Calculated properties

ordered BaSe<sub>0.8</sub>S<sub>0.2</sub>(0 0 1) in Immm, outermost layer half a layer of BaSe, subsurface BaS, from the bulk band edges; r2SCAN+rVV10; conduction band minimum below the vacuum level: 2.37 eV